First-principles data

Σ3 (112)[1-10] symmetric tilt grain boundary in diamond-cubic Si / DFT (r2SCAN) (remark: from thin grains and few k-points, so it can be tenths of an eV off; a lower structure may exist; the cell has a built-in field) / highest occupied level relative to the bulk valence band maximum: -0.16 eV / lowest empty level relative to the bulk conduction band minimum: 0.17 eV